r2SCAN meta-GGA gives B11 TiAg (No. 129) (remark: doubtful) a ⟨v$_F$⟩ of 2.861 10⁵ m/s. PBE+D3 gives NaCl-type CdSe a ⟨v$_F$⟩ of 4.080 10⁵ m/s. vdW-DF-C09 gives hcp Re (P63/mmc) (+1.5% biaxial strain in the (10-10) plane) (remark: doubtful) a ⟨v$_F$⟩ of 5.183 10⁵ m/s. DFT-LDA predicts that tetragonal TiTaSi$_2$ (No. 123) (at the lattice parameters of TiTaAl$_2$) (remark: doubtful) has a ⟨v$_F$⟩ of 4.155 10⁵ m/s. AM05 predicts that α-Ti (No. 194) (at a pressure of 4.5 GPa) (remark: doubtful) has a ⟨v$_F$⟩ of 2.670 10⁵ m/s. DFT (PBE) predicts that α-Mg (remark: doubtful) has a ⟨v$_F$⟩ of 9.486 10⁵ m/s. PBE+SOC gives ZnIn2 (Fm-3m) (remark: doubtful) a ⟨v$_F$⟩ of 13.07 10⁵ m/s. DFT (PBEsol) gives tetragonal Ag$_2$CuAl (No. 119) (remark: doubtful) a ⟨v$_F$⟩ of 10.04 10⁵ m/s. vdW-DF-cx gives L12 TiPd$_3$ (ε = +1.6% along [001], all other strain components zero) a ⟨v$_F$⟩ of 2.475 10⁵ m/s, a strain energy of 3.413 meV/atom and a uniaxial stress (+ tensile, − compressive) of 4.573 GPa. DFT-LDA predicts that hexagonal YGa$_2$ (No. 191) (-1.5% isotropic strain within the (11-20) plane) has a ⟨v$_F$⟩ of 6.332 10⁵ m/s. r2SCAN meta-GGA predicts that B2 CoAl (Pm-3m) (+1.5% uniaxial strain along [110]) (remark: doubtful) has a ⟨v$_F$⟩ of 2.904 10⁵ m/s. DFT (PBEsol) gives trigonal AgAl (No. 164) a ⟨v$_F$⟩ of 8.565 10⁵ m/s. WC gives cubic TaCu$_2$Ga (No. 225) a ⟨v$_F$⟩ of 3.861 10⁵ m/s. DFT (PBEsol) predicts that NbCu (P63/mmc) has a ⟨v$_F$⟩ of 2.880 10⁵ m/s. DFT (PBEsol) predicts that CrB-type CaSi (Cmcm) (at 6 GPa) (remark: doubtful) has a ⟨v$_F$⟩ of 3.423 10⁵ m/s. DFT (PBEsol) gives In2NAs (P-4m2) (remark: doubtful) a ⟨v$_F$⟩ of 2.735 10⁵ m/s. rSCAN gives CsCl-type LiAg (No. 221) (remark: doubtful) a ⟨v$_F$⟩ of 9.462 10⁵ m/s. r2SCAN+SOC gives AgCuSn2 (P3m1) (remark: doubtful) a ⟨v$_F$⟩ of 9.473 10⁵ m/s. DFT (PBEsol) gives ZrTaAl2 (P4/mmm) (remark: doubtful) a ⟨v$_F$⟩ of 4.927 10⁵ m/s. DFT (PBE) gives trigonal AuAg$_2$Sn (No. 156) (remark: doubtful) a ⟨v$_F$⟩ of 11.65 10⁵ m/s. AM05 predicts that kotulskite (PdTe) (No. 194) (remark: doubtful) has a ⟨v$_F$⟩ of 5.128 10⁵ m/s. r2SCAN meta-GGA predicts that SnS (P42/mmc) (on the lattice of PtS) (remark: doubtful) has a ⟨v$_F$⟩ of 5.440 10⁵ m/s. vdW-DF predicts that orthorhombic MoPt (No. 51) has a ⟨v$_F$⟩ of 3.541 10⁵ m/s. DFT (PBEsol) predicts that L12 PdCu$_3$ (+1.6% isotropic strain within the (001) plane) (remark: doubtful) has a ⟨v$_F$⟩ of 7.016 10⁵ m/s. DFT (PBEsol) gives beta1-Ni$_3$Si (-0.8% strain applied along the [111] axis) a ⟨v$_F$⟩ of 1.668 10⁵ m/s, a direction-averaged Drude plasma frequency of 1.841 eV, an in-plane Drude plasma frequency of 1.836 eV, a Drude ħω_p (c-axis component) of 1.851 eV, a mean ρ$_0$ × λ over crystal directions of 24.44 10⁻¹⁶ Ω m² and a ρλ figure of merit for basal-plane transport of 24.73 10⁻¹⁶ Ω m². PW91 gives TiCoCu2 (P4mm) a ⟨v$_F$⟩ of 2.813 10⁵ m/s. DFT (PBEsol) gives L12 ScGa$_3$ (No. 221) (remark: doubtful) a ⟨v$_F$⟩ of 6.190 10⁵ m/s. DFT (PBEsol) predicts that hexagonal Au$_2$CuIn (No. 187) (remark: doubtful) has a ⟨v$_F$⟩ of 9.592 10⁵ m/s. r2SCAN meta-GGA predicts that D022 VAl$_3$ (-0.8% strain applied along the [110] axis) has a ⟨v$_F$⟩ of 2.260 10⁵ m/s, a strain energy of 0.918 meV/atom and a uniaxial stress (+ tensile, − compressive) of -2.588 GPa. DFT (PBEsol) predicts that hexagonal ZrAl$_2$ (No. 191) has a ⟨v$_F$⟩ of 6.239 10⁵ m/s, an arithmetic mean of the Voigt and Reuss shear moduli of 71.32 GPa, a Young's modulus (Voigt–Reuss–Hill average) of 176.9 GPa, a C$_{11}$ of 204.9 GPa, a C$_{12}$ of 73.52 GPa and a C$_{13}$ of 71.70 GPa. DFT (PBEsol) gives tetragonal CuAl$_2$ (No. 123) (remark: doubtful) a ⟨v$_F$⟩ of 10.24 10⁵ m/s. PW91 predicts that IrSn2 (Fm-3m) (remark: doubtful) has a ⟨v$_F$⟩ of 7.186 10⁵ m/s.